Simulation summary

1. cubic SrTiO<sub>3</sub> (Pm-3m, #221), Ag incorporated on the Ti sublattice: DD-RSH-CAM distance from the Ag atom to its nearest neighbour, O (charge -3) 2.20 Å, displacement of the Ag atom from the lattice site (charge -3) 0.09 Å
2. tetragonal GeO<sub>2</sub>, Ag incorporated on the Ge sublattice: HSE06 (remark: this charge state isn't settled) distance from the Ag atom to its nearest neighbour, O (charge +1) 1.94 Å, displacement of the Ag atom from the lattice site (charge +1) 0.00 Å, distance from the Ag atom to its nearest neighbour, O (charge 0) 1.94 Å, displacement of the Ag atom from the lattice site (charge 0) 0.00 Å, distance from the Ag atom to its nearest neighbour, O (charge -1) 2.04 Å, displacement of the Ag atom from the lattice site (charge -1) 0.00 Å